Calculated properties

* Sr2Ho3Ir4Ge10 [P4/mbm], face: (1 0 0), rich: Ge: r2SCAN meta-GGA surface energy of the lowest termination of (100) at the Ge-rich limit 0.99 J/m²